DFT results

Calculations on a substitutional lead impurity at the titanium site in ordered Hf0.5Ti0.5N in Pmmn, #59 (site fraction 1/8) with RPBE yield an electronic DOS in a window of about ±0.4 eV centered on the Fermi energy of 0.344 states/eV per atom.
Calculations on a (110)-oriented ordered Ge0.5Si0.5O2 surface in C2221, #20 (5.1 Å thick film) with HSE06@PBE yield a VBM depth below vacuum of 9.8 eV.
Calculations on a substitutional germanium impurity at the arsenic site (site 1 of 2) in ordered AlP0.25As0.5Sb0.25 in Pm, #6 (doped with 25% germanium) with PBEsol yield a unit-cell parameter a of 6.747 Å, a cell length b of 3.961 Å, a c-axis length of 7.103 Å, a ⟨d_NN⟩ (dopant site, 4-fold coordination) of 2.448 Å and a per-atom volume change ΔV/V_0 of 0.109 %.
With LDA, we obtain for a neutral germanium monovacancy (next to 4 Ge) in ordered Si0.5Ge0.5 in P3m1, #156 (24-atom simulation cell) (remark: doubtful) a net spin magnetic moment per cell of 0.205 μ_B and a highest spin magnetic moment among all atomic sites of 0.034 μ_B.
Calculations on Hf2 O8 Ti1 W1 in Cmmm, #65 with PBE (remark: doubtful) yield an electronic DOS in a window of about ±0.4 eV centered on the Fermi energy of 0.547 states/eV per atom.
Calculations on a (010)-oriented ordered Ta0.5Nb0.5N surface in Pmm2, #25 (13.2 Å thick film) with r2SCAN yield a surface energy per unit area of 3.3 J m⁻².
Calculations on a (11-20)-oriented ordered AlP0.5Sb0.5 surface in R3m, #160 (18.5 Å thick film) with r2SCAN+D3(BJ) yield a computed band gap E_g of 0.7 eV.
With PET-OMat-S (machine-learned potential), we obtain for C1 Hf1 in Immm, #71 a volume per atom of 13 Å³ per atom.